- perovskite YTiO3 (Pnma), (100) surface, 8.6 Å film: PBE near-Fermi-level density of states (DOS, window half-width ≈ 0.2 eV) 0.256 states/eV per atom, near-EF spin polarization 91.11 %, maximum site-projected spin moment 0.531 μ_B